Within r2SCAN+rVV10, a slab model of the orthorhombic Pca21 HfO2 (011) surface (free-standing, 8 cation layers) (polar c axis, 3 NH substituting for O per face in a 37 Å² surface cell) (remark: not checked against measurements; includes the effect of the field from its faces' net charge; it may have no barrier to the lower form; only metastable) is found to have an excess energy over the most stable geometry identified for the same slab of 5 meV per cation.